crystal  symmetry  functional  result
rhombohedral TlPd3KS2  R-3m, rhombohedral  r²SCAN  calculated density 6.18 g/cm^3; cohesive energy (E_coh) 3.60 eV/atom; N(EF) 0.40 per eV per atom
trigonal WTlF7  P3, trigonal  r²SCAN  calculated density 5.47 g/cm^3; decomposition energy ΔEd (compound minus competing phases) 24 meV per atom; cohesive energy (E_coh) 4.51 eV/atom
rhombohedral WNiHg2O6  R3, rhombohedral  r²SCAN  calculated density 8.60 g/cm^3; decomposition energy ΔEd (compound minus competing phases) 182 meV per atom; cohesive energy (E_coh) 4.23 eV/atom
monoclinic MgCoO5As  C2/c, monoclinic  r2SCAN+U  calculated density 4.25 g/cm^3
NdCrS3  Pnma  r²SCAN  calculated density 5.06 g/cm^3; decomposition energy ΔEd (compound minus competing phases) -13 meV per atom
Cs3TlICl5  F-43m  r²SCAN  calculated density 3.71 g/cm^3; cohesive energy (E_coh) 2.83 eV/atom
orthorhombic BiMn2O6P  Cmcm, orthorhombic  r2SCAN+U  calculated density 5.54 g/cm^3
monoclinic Pb2Rb2S3  C2/c, monoclinic  PBE  calculated density 3.84 g/cm^3; cohesive energy (E_coh) 3.19 eV/atom